Computed values

At the SevenNet-l3i5 (machine-learned potential) level, Mn$_{2}$As$_{5}$P$_{3}$ (P1, triclinic) (remark: doubtful) shows an E$_{mix}$ (ref. MnP$_{4}$ and MnAs$_{4}$, both P$\bar{1}$) of 40.94 meV atom⁻¹.